Simulation summary

Task: estimate the r²SCAN result for Ru2YGeC (space group Cmcm).
Answer: formation energy -0.6 eV/atom

Q: What does r²SCAN give for Sn3Pd4Sr2As (space group P-4m2)?
A: The lattice constant a is 4.634 Å and the lattice constant c is 10.56 Å.

Task: estimate the rMS-RPBEl result for V2TaTiO6 (space group R3).
Answer: spin polarisation near the Fermi level -11.45 % and largest spin moment on one atom 2.400 μB

Task: estimate the GGA-PBEsol result for Co replacing Ge (site 1 of 2) in alpha-germanium(IV) nitride (site fraction 1/12) (remark: doubtful).
Answer: substitution energy 3.0 eV